Calculated properties

According to HSE06, a hafnium substitutional on gallium (Hf_Ga) in zinc-blende gallium(III) arsenide (charge 0, spin 1/2, about D2 symmetry, nucleus: As with 4 Ga at 2.44 to 2.46 Å, 6.23 Å from the atom with the most spin, mean of 4 alike) has a quadrupole coupling constant e²qQ/h of ⁷⁵As of -5.61 MHz, an EFG asymmetry parameter η of 0.15, an integrated spin magnetization in the atom's Voronoi volume of 0.005 electrons and an atomic p spin population ρp (PAW sphere) of 0.002 electrons.